First-principles data

At the r²SCAN level, Ge4 Y5 (Cmce) shows a real dielectric function ε_1(633 nm) of 4.9 and an ε_2 at 633 nm of 14.

According to r2SCAN+rVV10 shifted to the HSE06 gap, Rb3ScSb2 (Ibam) has a long-wavelength index of refraction of 2.46, an electronic contribution to the dielectric constant of 6.04, an optical constant n at 589 nm of 3.15, a birefringence in the long-wavelength limit of 0.175, a birefringence at 589 nm of 0.175 and a direct absorption onset at α = 1 μm⁻¹ of 1.81 eV.

At the r2SCAN+U level, Ca1 Cs1 F6 Pu1 (Imma) shows an E_VBM − E_VBM(opposite spin) of 4.31 eV and an onset of opposite-spin states above the bottom of the conduction band of 0.39 eV.

According to r²SCAN, Al6 Mg1 O10 (Cm) has a per-atom electron population of the occupied Al(3p) states of 0.7, an occupied Al 3p band centre relative to the VBM of -5.58 eV, a per-atom electron population of the occupied O(2p) states of 5.2 and an occupied O 2p band centre relative to the VBM of -4.49 eV.